{"compound": "zinc-blende GaP", "space_group": "F-43m", "system": "Cd on Ga's site next to a vacancy of P, charge +1, spin 1/2, about Cs symmetry, nucleus: Ga with 4 P at 2.36 to 2.39 Å, 3.7 Å from the atom with the most spin, mean of 2 alike", "method": "DD-PBE0 on HSE06 geometries", "remark": "this charge is never the stable one", "integrated spin magnetization in the atom's Voronoi volume [electrons]": 0.007}
{"compound": "monoclinic HfO2", "space_group": "P2_1/c", "system": "Sr-Nb pair (Sr_Hf–Nb_Hf), charge 0, spin 1/2, about C1 symmetry, nucleus: Hf with 7 O at 2.03 to 2.28 Å, 3.89 Å from the atom with the most spin", "method": "PBEsol on HSE06 geometries", "remark": "this charge is never the stable one", "integrated spin magnetization in the atom's Voronoi volume [electrons]": 0.007}
{"compound": "wurtzite GaN", "space_group": "P6_3mc", "system": "Mn-Mg pair (Mn_Ga–Mg_Ga), charge 0, spin 3/2, about Cs symmetry, nucleus: Mn with 4 N at 1.81 to 1.94 Å, part of the defect and with the most spin", "method": "r²SCAN on HSE06 geometries", "integrated spin magnetization in the atom's Voronoi volume [electrons]": 2.883}
{"compound": "alpha-Ge", "system": "substitutional Mn impurity, at the measured lattice, charge -1, spin 2, about Cs symmetry, nucleus: Ge with 4 Ge at 2.42 to 2.46 Å, 4.06 Å from the atom with the most spin, mean of 2 alike", "method": "r²SCAN on HSE06 geometries", "integrated spin magnetization in the atom's Voronoi volume [electrons]": 0.016}
{"compound": "3C-SiC", "space_group": "F-43m", "system": "Mn on Si's site, 3C polytype, charge -1, spin 2, about Cs symmetry, nucleus: C with 3 Si at 1.82 to 1.85 Å and 1 Mn at 2.02 Å, 2.02 Å from the atom with the most spin", "method": "r²SCAN on HSE06 geometries", "integrated spin magnetization in the atom's Voronoi volume [electrons]": 0.010}
{"compound": "wurtzite AlN", "space_group": "P63mc", "system": "S on N's site next to Zr on Al's site, charge 0, spin 1, about C3v symmetry, nucleus: Zr with 4 N at 2.12 to 2.46 Å and 1 S at 2.43 Å, part of the defect and with the most spin", "method": "PBEsol on HSE06 geometries", "integrated spin magnetization in the atom's Voronoi volume [electrons]": 0.928}
{"compound": "zinc-blende SiGe", "space_group": "F-43m", "system": "Ag-on-Si substitution, an ordered alloy, charge 0, spin 1/2, about Cs symmetry, nucleus: Si with 4 Ge at 2.36 to 2.40 Å, 4.78 Å from the atom with the most spin", "method": "r²SCAN on HSE06 geometries", "remark": "not the lowest state that a search found; not HSE06's ground state; may be spin-contaminated; sensitive to the k-mesh", "integrated spin magnetization in the atom's Voronoi volume [electrons]": -0.016}
{"compound": "beta-Si3N4", "space_group": "P6_3/m", "system": "Ti-Si pair (Ti_Si–Si_N), charge +2, spin 3/2, on the N site with 3 Si at a mean 1.74 Å, about Cs symmetry, nucleus: Si with 4 N at 1.72 to 1.79 Å, 3.5 Å from the atom with the most spin, mean of 2 alike", "method": "PBEsol on HSE06 geometries", "remark": "the ground state is unsure", "integrated spin magnetization in the atom's Voronoi volume [electrons]": 0.006}
{"compound": "A-type La2O3", "system": "vacancy-Hf pair (V_La–Hf_La), charge -1, spin 1/2, about C1 symmetry, nucleus: La with 8 O at 2.38 to 2.89 Å, 2.79 Å from the atom with the most spin", "method": "HSE06", "remark": "this charge is never the stable one; not fully relaxed", "integrated spin magnetization in the atom's Voronoi volume [electrons]": -0.009, "atomic p spin population ρp (PAW sphere) [electrons]": -0.001, "d contribution to the site's PAW-sphere spin magnetisation [electrons]": -0.004, "Nf↑ − Nf↓ in the atom's PAW sphere [electrons]": -0.002}
{"compound": "HfZrO4", "space_group": "Pc", "system": "W-N pair (W_Hf–N_O), polar orthorhombic phase, Hf and Zr in alternate (001) planes, charge 0, spin 1/2, on the O site with 2 Hf and 1 Zr at a mean 2.11 Å, about C1 symmetry, nucleus: O with 1 Hf at 2.02 Å and 2 Zr at 2.03 to 2.14 Å, 2.77 Å from the atom with the most spin", "method": "r²SCAN on HSE06 geometries", "integrated spin magnetization in the atom's Voronoi volume [electrons]": 0.024}
{"compound": "beta-Ga2O3", "space_group": "C2/m", "system": "Os on Ga's site, charge +2, spin 3/2, on the Ga site with 6 O at a mean 2.00 Å, about Cs symmetry, nucleus: Ga with 6 O at 1.90 to 2.19 Å, 3.14 Å from the atom with the most spin, mean of 2 alike", "method": "PBEsol on HSE06 geometries", "integrated spin magnetization in the atom's Voronoi volume [electrons]": 0.014}
{"compound": "quartz (SiO2)", "space_group": "P3_221", "system": "Cu-Ga pair (Cu_i–Ga_Si), charge +1, spin 1/2, about C1 symmetry, nucleus: Cu with 4 O at 1.85 to 2.37 Å, part of the defect and with the most spin", "method": "PBEsol on HSE06 geometries", "integrated spin magnetization in the atom's Voronoi volume [electrons]": 0.608}
{"compound": "zinc-blende GaAs", "space_group": "F-43m", "system": "vacancy-Si pair (V_As–Si_Ga), charge +1, spin 1/2, about Cs symmetry, nucleus: Si with 3 As at 2.39 Å, part of the defect and with the most spin", "method": "r²SCAN on HSE06 geometries", "remark": "this charge is never the stable one", "integrated spin magnetization in the atom's Voronoi volume [electrons]": 0.425}
{"compound": "monoclinic ZrO2", "space_group": "P21/c", "system": "S on O's site, charge -1, spin 1/2, on the O site with 3 Zr at a mean 2.09 Å, about C1 symmetry, nucleus: Zr with 7 O at 2.06 to 2.30 Å, 5.63 Å from the atom with the most spin", "method": "r²SCAN on HSE06 geometries", "integrated spin magnetization in the atom's Voronoi volume [electrons]": 0.007}
{"compound": "diamond cubic Si", "system": "substitutional Ag impurity, charge +1, spin 1, about Cs symmetry, nucleus: Si with 3 Si at 2.33 to 2.35 Å and 1 Ag at 2.49 Å, with the most spin", "method": "r²SCAN on HSE06 geometries", "remark": "the ground state is unsure", "integrated spin magnetization in the atom's Voronoi volume [electrons]": 0.297}
{"compound": "h-BN", "system": "Si-Mg pair (Si_B–Mg_B), at the measured lattice, charge +1, spin 1/2, about C1 symmetry, nucleus: Si with 4 N at 1.63 to 1.99 Å, part of the defect, 4.05 Å from the atom with the most spin", "method": "PBEsol on HSE06 geometries", "integrated spin magnetization in the atom's Voronoi volume [electrons]": 0.013}